Simulation summary

cubic TiS2 (space group Fd-3m), +2% biaxial strain in the (110) plane
functional: DFT-r2SCAN
energy relative to the unstrained cell: 4.957 meV/atom
mean in-plane stress, positive in tension: 2.235 GPa

tetragonal PbPd$_{7}$P$_{2}$ (space group I4/mmm), ε$_{biax}$ = +1.2% in the (001) plane
functional: DFT-PBEsol
energy relative to the unstrained cell: 4.015 meV/atom
mean in-plane stress, positive in tension: 3.381 GPa

trigonal HfGeSi$_{2}$O$_{8}$ (space group P3), ε$_{biax}$ = +1.6% in the (0001) plane
functional: TPSS
energy relative to the unstrained cell: -0.309 meV/atom
mean in-plane stress, positive in tension: 0.700 GPa

rhombohedral Hg$_{3}$MgS$_{4}$ (space group R3m), (11$\bar{2}$0) plane strained biaxially by +4.5%, remaining dimensions unchanged
functional: DFT (LDA)
energy relative to the unstrained cell: 40.55 meV/atom
mean in-plane stress, positive in tension: 5.469 GPa

tetragonal Mg$_{2}$Sn$_{2}$PbTe$_{5}$ (space group I4mm), uniaxially strained by +1% along [110]
functional: DFT (LDA)
energy relative to the unstrained cell: 1.150 meV/atom
uniaxial stress, positive in tension: 1.225 GPa

In5AlAs4Sb2 (space group Pmm2), +1.8% shear strain between [010] and [100]
functional: DFT-r2SCAN
energy relative to the unstrained cell: 0.570 meV/atom
shear stress: 0.343 GPa

Sr2RhCoSi2 (space group P-4m2), +1.2% biaxial strain in the (001) plane
functional: PET-OMat-S (machine-learned potential)
energy relative to the unstrained cell: -2.970 meV/atom
mean in-plane stress, positive in tension: 1.041 GPa

tetragonal Rh$_{4}$TiMg$_{3}$ (space group P4/mmm), uniaxially strained by +1.2% along [001]
functional: r²SCAN-L
remark: doubtful
energy relative to the unstrained cell: 0.736 meV/atom

orthorhombic SnSi$_{2}$O$_{6}$ (space group C222), (001) plane strained biaxially by +2.4%, remaining dimensions unchanged
functional: rigid-ion Morse (force field)
energy relative to the unstrained cell: 12.97 meV/atom
mean in-plane stress, positive in tension: 4.968 GPa

Ti3Cu4 (space group I4/mmm), -1.6% uniaxial strain along [001]
functional: EAM (force field)
energy relative to the unstrained cell: 0.420 meV/atom
uniaxial stress, positive in tension: -0.684 GPa

fluorite-type nickel disilicide, ε$_{biax}$ = -1.5% in the (001) plane
functional: DFT-PBEsol
remark: doubtful
energy relative to the unstrained cell: 2.256 meV/atom

monoclinic Al$_{5}$BNP$_{3}$As$_{2}$ (space group Pm), (100) plane strained biaxially by +2%, remaining dimensions unchanged
functional: DFT-PBEsol
energy relative to the unstrained cell: 9.319 meV/atom
mean in-plane stress, positive in tension: 4.101 GPa

wolframite-type MgWO4 (space group P2/c), -1% uniaxial strain along [010]
functional: PET-OMAD-S+D3(BJ) (machine-learned potential)
energy relative to the unstrained cell: 0.530 meV/atom
uniaxial stress, positive in tension: -1.631 GPa

tetragonal In$_{2}$AgLiSe$_{4}$ (space group I$\bar{4}$), ε$_{biax}$ = +1% in the (100) plane
functional: PET-MAD-S 1.6 (machine-learned potential)
energy relative to the unstrained cell: 0.625 meV/atom
mean in-plane stress, positive in tension: 0.373 GPa

half-Heusler BiNiY (space group F$\bar{4}$3m), ε$_{biax}$ = -1% in the (001) plane
functional: PET-OMat-S+D3(BJ) (machine-learned potential)
energy relative to the unstrained cell: 2.907 meV/atom
mean in-plane stress, positive in tension: -2.176 GPa

wurtzite InN (space group P63mc), +0.75% biaxial strain in the (0001) plane
functional: DFT-r2SCAN
energy relative to the unstrained cell: 1.278 meV/atom
mean in-plane stress, positive in tension: 1.917 GPa

orthorhombic tridymite (silica) (space group C222$_{1}$), uniaxially strained by -2% along [100]
functional: non-SCC DFTB (tight binding)
energy relative to the unstrained cell: 0.787 meV/atom
uniaxial stress, positive in tension: -0.916 GPa

monoclinic WMo$_{3}$O$_{12}$ (space group Cm), (001) plane strained biaxially by +3%, remaining dimensions unchanged
functional: rev-vdW-DF2
energy relative to the unstrained cell: 17.22 meV/atom
mean in-plane stress, positive in tension: 6.851 GPa

orthorhombic Sn$_{4}$Pt (space group Ccce), uniaxially strained by -0.5% along [100]
functional: PET-OMat-S (machine-learned potential)
energy relative to the unstrained cell: 0.124 meV/atom
uniaxial stress, positive in tension: -0.326 GPa

trigonal Al$_{2}$B$_{6}$N$_{5}$P$_{3}$ (space group P3m1), +2% uniaxial deformation along [1$\bar{1}$00], cell otherwise fixed
functional: GFN1-xTB (tight binding)
energy relative to the unstrained cell: 3.780 meV/atom
uniaxial stress, positive in tension: 6.154 GPa

rhombohedral InGa$_{2}$B$_{2}$Bi$_{5}$ (space group R3m), (0001) plane strained biaxially by +3.6%, remaining dimensions unchanged
functional: DFT-PBEsol
remark: doubtful
energy relative to the unstrained cell: 22.29 meV/atom

Co4CuSe8 (space group F-43m), +1% biaxial strain in the (111) plane, other dimensions held
functional: PET-OMat-S (machine-learned potential)
energy relative to the unstrained cell: 1.514 meV/atom
mean in-plane stress, positive in tension: 1.262 GPa

21H-silicon carbide, ε$_{biax}$ = -1.5% in the (0001) plane
functional: DFT-PBEsol
energy relative to the unstrained cell: 8.945 meV/atom
mean in-plane stress, positive in tension: -9.508 GPa

trigonal AlNiTlF$_{6}$ (space group P312), ε$_{biax}$ = +2.4% in the (0001) plane
functional: MACE-MPA-0 (machine-learned potential)
energy relative to the unstrained cell: 6.413 meV/atom
mean in-plane stress, positive in tension: 2.609 GPa

trigonal ZnHgCd$_{4}$Te$_{6}$ (space group P3m1), uniaxially strained by +2% along [0001]
functional: DFT-PBEsol
energy relative to the unstrained cell: 2.346 meV/atom
uniaxial stress, positive in tension: 1.206 GPa

Ba3Hf2S7 (space group I4/mmm), +3.6% shear strain between [110] and [001]
functional: SevenNet-0 (machine-learned potential)
energy relative to the unstrained cell: 2.067 meV/atom
shear stress: 0.679 GPa

monoclinic SnPb$_{7}$S$_{6}$Se$_{2}$ (space group P2/m), ε$_{biax}$ = +1.5% in the (100) plane
functional: DFT-PBEsol
energy relative to the unstrained cell: 3.301 meV/atom
mean in-plane stress, positive in tension: 1.428 GPa

tetragonal Ni$_{9}$Hf$_{2}$Mg (space group P4/mmm), ε$_{biax}$ = +0.8% in the (001) plane
functional: PET-OMat-S (machine-learned potential)
energy relative to the unstrained cell: 1.034 meV/atom
mean in-plane stress, positive in tension: 1.625 GPa

In6AlAs6P (space group R3m), -3% biaxial strain in the (0001) plane
functional: PET-MAD-S 1.6 (machine-learned potential)
energy relative to the unstrained cell: 19.56 meV/atom
mean in-plane stress, positive in tension: -3.988 GPa

cubic AlCo$_{7}$ (space group Fm$\bar{3}$m), ε$_{biax}$ = -0.8% in the (001) plane
functional: SevenNet-l3i5 (machine-learned potential)
energy relative to the unstrained cell: 0.584 meV/atom
mean in-plane stress, positive in tension: -1.093 GPa

rhombohedral Ga$_{4}$In$_{3}$SbAs$_{6}$ (space group R3m), ε$_{biax}$ = -2% in the (0001) plane
functional: DFT-PBEsol
energy relative to the unstrained cell: 8.660 meV/atom
mean in-plane stress, positive in tension: -2.694 GPa

monoclinic barium bismuthate (space group C2/m), uniaxially strained by +3% along [001]
functional: DFT-PBEsol
energy relative to the unstrained cell: 6.868 meV/atom
uniaxial stress, positive in tension: 4.559 GPa